Simulation summary

Compound & Symmetry & Case & Functional & Remark & E_surf [J/m^2] \\
\hline
(01-1)-oriented AuHg8Cu16Si7Te24S8 surface & P1 & - & r2SCAN+rVV10 & - & 0.49 \\
LaMg4Al2 & Cmmm & (131) surface & r²SCAN & - & 0.87 \\
(210)-oriented B20 RhGe surface & P213 & - & r²SCAN & - & 1.39 \\
(110)-oriented Pd15La16GeSb32 surface & I-42m & - & r2SCAN+rVV10 & - & 1.01 \\
(102)-oriented Ag2BaGe2 surface & I4/mmm & - & r²SCAN & perhaps lowered by a distortion & 0.75 \\
(10-10)-oriented Ru2InBa3O9 surface & P63/mmc & - & r²SCAN & - & 0.95 \\
(001)-oriented Zr4BN surface & Imma & - & r²SCAN & - & 1.81 \\
GdCu4Au & F-43m & (100) surface & r²SCAN & - & 1.53 \\
(20-1)-oriented CdC6H9N9·3H2O surface & Cc & - & r2SCAN+rVV10 & - & 0.24 \\
(013)-oriented InAu3Ca3 surface & Pnma & - & r²SCAN & - & 0.82 \\
(10-11)-oriented V6SnO12 surface & R-3 & - & r²SCAN & - & 0.92 \\
(111)-oriented Ga7ScGd24O48 surface & Cm & - & r²SCAN & - & 1.28 \\
(111)-oriented GaSmSb2 surface & C2221 & - & r2SCAN+rVV10 & - & 0.88 \\
(013)-oriented Sn3InNb12 surface & Pmmm & - & PBEsol & - & 2.21 \\
(210)-oriented MoNb3 surface & Fm-3m & - & r²SCAN & - & 2.65 \\
(130)-oriented AlYGeO5 surface & Pbam & - & r²SCAN & - & 1.57 \\
Tl3PbBi & C2/m & (001) surface & r2SCAN+rVV10 & - & 0.43 \\
(001)-oriented SbAsS3 surface & Pnma & - & r2SCAN+rVV10 & - & 0.19 \\
(001)-oriented ordered Hf0.5Ti0.5Ge2 surface & Amm2 & - & r²SCAN & - & 1.34 \\
(103)-oriented ZrHf4C4 surface & P-1 & - & r²SCAN & - & 1.95 \\
(211)-oriented Pt7Mn surface & Fm-3m & - & r2SCAN+rVV10 & - & 2.41 \\
(001)-oriented Li8As2Se surface & Immm & - & r2SCAN+rVV10 & - & 0.63 \\
(11-1)-oriented SnZrO4 surface & P2/c & - & r2SCAN+rVV10 & - & 1.54 \\
CaCu5-type YFe5 & P6/mmm & (21-30) surface & r²SCAN & - & 2.02 \\